{"formula": "bromine-passivated Ge(100)-2×1 surface with one bromine atom on each dimer atom", "case": "etch step (*Ge)2(*GeBr)GeBr + HF(g) → (*Ge)2GeBrF + *GeHBr (HF breaking the Ge-Ge dimer bond), 1.28 nm² surface cell", "xc": "HSE06-D3(BJ)//r2SCAN+rVV10 with a ωB97M-V cluster correction", "remark": "not checked against measurements", "E_ads of the reactant (negative if bound) [eV]": -0.21, "E(product) − E(separated reactants) [eV]": 0.48}
{"formula": "(101)-oriented alpha-cristobalite SiO2 with a silanol number of 4.9 OH/nm2 (all single silanols)", "case": "reaction O-H* + B(NMe2)3 → O-B(NMe2)2* + HNMe2 (first ligand exchange), 1.63 nm² supercell", "xc": "RPBE//r2SCAN+rVV10", "remark": "not checked against measurements", "E_ads before reaction (negative = bound) [eV]": 0.37, "ΔE from infinitely separated reactants to infinitely separated products [eV]": -0.08, "reaction energy ΔE at the best site sampled, with reactants and products at infinite separation [eV]": -0.09, "reaction energy ΔE from non-interacting reactants to adsorbed products, desorption not included [eV]": 0.79, "energy required to desorb the gaseous product [eV]": -0.87}